{"formula": "interstitial H atom in the vicinity of the a-Al₂O₃/a-In₃GaZn₂O₈ interface", "case": "within amorphous Al₂O₃, 0.2 Å off interface 2, attached to 1 O in charge state q = +1, to 1 Ga in charge state q = -1", "xc": "TASK", "remark": "one site in one model; one charge is only metastable; the H stays a proton, with its electrons on the stack's own atoms; the same calculation in HSE06 missed its lab check", "(+1/0) charge transition level above the VBM of amorphous In₃GaZn₂O₈ [eV]": 3.81}